At the r2SCAN+rVV10 level, the etch step (*O)SiF3 + FNO(g) → *ONO + SiF4(g) (FNO breaking the last Si-O back bond; once the site has reacted with 2 HF) on amorphous SiO2 with 4.1 F per nm² (at the Si that starts bonded to F at 1.56, F at 1.57, F at 1.57 and O at 1.60 Å, whose 1.60 Å bond breaks, 1.45 nm² cell) (remark: one patch of a glass that a learned potential made; one site of one small amorphous model; the surface is metastable, as it has a lower form) shows a change in outward dipole moment per cell after the reaction step and removal of any gaseous product, relative to the surface before the step of 0.27 e Å. At the r2SCAN+rVV10 level, the etch step (*Si)2(*SiH)Si• + HBr(g) → (*Si)2(*SiH)SiBr + H(g) (the dangling bond taking Br from HBr) on Si(100)-(2×1), with one H on each dimer atom (1.18 nm² cell) shows a change Δp in the outward component of the cell's electric dipole moment from the starting surface to the activated complex of -0.18 e Å, a Hirshfeld charge at the saddle point on the Si atom taking part in the reaction of 0.07 e, a Hirshfeld charge at the saddle point on the Br atom taking part in the reaction of -0.08 e, a Hirshfeld charge at the saddle point on the H atom taking part in the reaction of -0.02 e and a change in outward dipole moment per cell after the reaction step and removal of any gaseous product, relative to the surface before the step of -0.12 e Å. According to r2SCAN+rVV10, the etch step (*Ge)SiH(OH)2 + HF(g) → *GeH + SiHF(OH)2(g) (HF breaking the last Si-Ge back bond) on Ge(111), with one H on each top Ge atom (1.25 nm² cell) has a change Δp in the outward component of the cell's electric dipole moment from the starting surface to the activated complex of 0.14 e Å, a Hirshfeld charge at the saddle point on the Ge atom taking part in the reaction of 0.02 e, a Hirshfeld charge at the saddle point on the Si atom taking part in the reaction of 0.43 e, a Hirshfeld charge at the saddle point on the F atom taking part in the reaction of -0.21 e, a Hirshfeld charge at the saddle point on the H atom taking part in the reaction of 0.02 e and a change in outward dipole moment per cell after the reaction step and removal of any gaseous product, relative to the surface before the step of 0.23 e Å. According to r2SCAN+rVV10, the etch step (*N)3Si(NH2) + HF(g) + NH3(g) → (*N)2SiF(NH2) + *NH + NH3(g) (HF breaking the Si-N back bond, with NH3 as the proton's relay) on β-Si3N4(10-10) (NH2: 4.5 nm⁻², NH: 4.5 nm⁻²) (computational cell spanning 1.32 nm² in the surface plane) has a change in outward dipole moment per cell after the reaction step and removal of any gaseous product, relative to the surface before the step of -0.12 e Å.